First-principles data

1. amorphous Al$_2$O$_3$/amorphous InGaZnO$_4$ heterostructure, O atom (bonded to 3 Al at 1.75 to 1.84 Å; 3.0 Å from the defect's centre; 2.8 Å into the amorphous Al2O3 from the interface) at an O vacancy with 2 N in place of 2 O beside it (charge +6; 0.1 Å into the amorphous Al2O3 from the interface) in a stack: HSE06 ΔSCF (remark: atoms' shifts narrowly missed their lab check; one small model of the interface; includes a wider rearrangement of the stack; an unsure alignment; atoms move off their sites) defect-induced shift in the O 1s binding energy of the same atom 2.36 eV
2. amorphous Al$_2$O$_3$ film with Mo(110) top and bottom electrodes and 6.2 × 10¹⁴ cm⁻² of extra oxygen, O atom (bonded to 3 Al at 1.74 to 1.93 Å; 2.8 Å from the defect's centre; 3.1 Å into the amorphous Al2O3 from the electrode's outer plane) at H on O's site (1.0 Å outside the electrode's outer plane) in a stack: PBEsol ΔSCF on r²SCAN geometries (remark: atoms' shifts narrowly missed their lab check; one small model of the interface; the stack has a lower, rebuilt form) defect-induced shift in the O 1s binding energy of the same atom 0.02 eV, initial-state contribution to the O 1s core-level shift relative to the same atom without the defect 0.29 eV, final-state contribution to the O 1s core-level shift relative to the same atom without the defect -0.27 eV
3. amorphous In-Ga-Zn-O (In:Ga:Zn = 2:3:1), O atom (of a hydroxyl; neighbours In at 2.20 Å (which has 6 O), In at 2.22 Å (6 O); H at 0.974 Å; 0.97 Å from the defect) at interstitial H (charge +1; as a hydroxyl; nearest metals Ga at 2.6 Å, In at 2.7 Å, In at 2.7 Å, Zn at 3.2 Å and Ga at 3.2 Å): r²SCAN ΔSCF (remark: a learned potential made the glass; includes a lasting rearrangement of the glass; without the cell's charged background, about 0.2 eV higher per unit of positive charge) ΔE$_B$(O 1s) with respect to the pristine-film O average 0.94 eV
4. amorphous In-Zn oxide (In:Zn = 2:1), O atom (neighbours In at 2.02 Å (which has 4 O), In at 2.08 Å (5 O), In at 2.32 Å (6 O), In at 2.44 Å (6 O); 2.48 Å from the defect) at an O vacancy (charge +2; the missing O was bonded to 3 In; nearest metals In at 2.3 Å, In at 2.3 Å, In at 2.4 Å, Zn at 3.1 Å and In at 3.6 Å): HSE06 ΔSCF on r²SCAN geometries (remark: not checked against measurements; a learned potential made the glass; without the cell's charged background, about 0.2 eV higher per unit of positive charge) ΔE$_B$(O 1s) with respect to the pristine-film O average 0.81 eV
5. amorphous In-Ga-Zn-O (In:Ga:Zn = 1:3:2), O atom (neighbours Ga at 1.81 Å (which has 4 O), Zn at 1.93 Å (4 O), Zn at 1.95 Å (4 O); 2.73 Å from the defect) at an O vacancy with one H 3.6 Å away (charge -1; as H on metal; the missing O was bonded to 1 Ga and 3 Zn; the metals nearest to the vacant site are Zn at 1.2 Å, Ga at 1.6 Å, Zn at 2.4 Å, Ga at 3.0 Å and Ga at 3.5 Å): LAK ΔSCF on r²SCAN geometries (remark: not checked against measurements; a learned potential made the glass; metals trap two of the electrons, and in HSE06 such forms are almost never as stable as charge +1; without the cell's charged background, about 0.2 eV higher per unit of positive charge) ΔE$_B$(O 1s) with respect to the pristine-film O average -0.76 eV
6. amorphous Al2O3 on amorphous InGaZn4O7, O atom (bonded to 3 In at 2.06 to 2.33 Å; 2.1 Å from the defect's centre; 2.5 Å into the amorphous InGaZn4O7 from the interface) at an O vacancy (charge +2; 1.4 Å into the amorphous InGaZn4O7 from the interface) in a stack: HSE06 ΔSCF (remark: atoms' shifts narrowly missed their lab check; one small model of the interface) defect-induced shift in the O 1s binding energy of the same atom 0.85 eV
7. amorphous ternary oxide containing gallium and zinc in a mole ratio of 2 to 1, O atom (of a hydroxyl; neighbours Ga at 1.86 Å (which has 5 O), Ga at 1.93 Å (5 O); H at 0.994 Å; 0.99 Å from the defect) at interstitial H (charge -1; as a hydroxyl; nearest metals Ga at 2.4 Å, Ga at 2.4 Å, Ga at 2.7 Å, Zn at 2.8 Å and Ga at 3.1 Å): r²SCAN ΔSCF (remark: a learned potential made the glass; metals trap two of the electrons; includes a lasting rearrangement of the glass; without the cell's charged background, about 0.2 eV higher per unit of positive charge) ΔE$_B$(O 1s) with respect to the pristine-film O average 1.19 eV
8. amorphous Al$_2$O$_3$ layer on beta-Ga$_2$O$_3$(-201), O atom (bonded to 3 Al at 1.77 to 1.83 Å; 3.6 Å from the defect's centre; 1.0 Å into the amorphous Al2O3 from the interface) at interstitial H (charge -1; 1.1 Å into the amorphous Al2O3 from the interface) in a stack: PBEsol ΔSCF on HSE06 geometries (remark: atoms' shifts narrowly missed their lab check; one small model of the interface; the glass has partly ordered; includes this model's interface dipole) O 1s CLS vs. the mean O 1s line in pristine β-Ga$_2$O$_3$ -0.51 eV, initial-state part of the O 1s shift (relative to the mean line inside the β-Ga2O3 without the defect) -1.54 eV, final-state (screening) part of the O 1s shift (relative to the mean line inside the β-Ga2O3 without the defect) 1.03 eV
9. SiO$_2$/Si$_{0.75}$Ge$_{0.25}$(110) strained to Si, O atom (bonded to 2 Si at 1.61 Å with an angle of 140°; 3.8 Å from the defect's centre; 3.5 Å into the amorphous SiO2 from the interface) at a Si dangling bond (backed by three Si, a centre of the Pb family) with added F (charge 0; 0.3 Å into the Si0.75Ge0.25 from the interface) in a stack: r²SCAN ΔSCF on HSE06 geometries (remark: atoms' shifts narrowly missed their lab check; one small model of the interface) defect-induced shift in the O 1s binding energy of the same atom -0.07 eV
10. amorphous In-Ga-Zn oxide (In:Ga:Zn = 2:1:2), O atom (neighbours Ga at 1.83 Å (which has 4 O), Zn at 1.97 Å (3 O), In at 2.13 Å (4 O); 2.75 Å from the defect) at an O vacancy (charge 0; the missing O was bonded to 2 In and 1 Zn; nearest metals In at 1.7 Å, In at 1.9 Å, Zn at 2.0 Å, Zn at 2.9 Å and Ga at 3.6 Å): LAK ΔSCF on r²SCAN geometries (remark: not checked against measurements; a learned potential made the glass) ΔE$_B$(O 1s) with respect to the pristine-film O average -0.21 eV
11. hexagonal lanthanum oxide, Al$_{La}$–H$_{i}$, charge -1, atom: O with 5 La at 2.41 to 2.87 Å, 3.6 Å from the defect: HSE06 ΔSCF on r²SCAN geometries (remark: such values missed their lab check) O 1s core-level shift relative to the same site in the perfect crystal -0.39 eV, O 1s XPS chemical shift vs. the mean of all oxygen sites in the defect-free crystal -0.65 eV
12. amorphous HfO$_2$/amorphous InGa$_3$Zn$_2$O$_8$ heterostructure, O atom (bonded to 1 H at 0.97 Å and 2 Ga at 1.83 to 1.99 Å; bonded to the added H; 3.1 Å into the amorphous InGa3Zn2O8 from the interface) at Sn on Ga's site with added H (charge +2; 2.3 Å into the amorphous InGa3Zn2O8 from the interface) in a stack: PBEsol ΔSCF on HSE06 geometries (remark: atoms' shifts narrowly missed their lab check; one small model of the interface; includes a wider rearrangement of the stack; atoms move off their sites) E$_B$ − ⟨E$_B$⟩ for O 1s (average taken inside the amorphous InGa$_3$Zn$_2$O$_8$ without the defect) 1.27 eV, initial-state component of the O 1s binding-energy shift, referenced to the average peak position inside the pristine a-InGa$_3$Zn$_2$O$_8$ 0.45 eV, final-state relaxation component of the oxygen 1s photoemission shift from the average line inside the amorphous InGa$_3$Zn$_2$O$_8$ before the defect is introduced 0.82 eV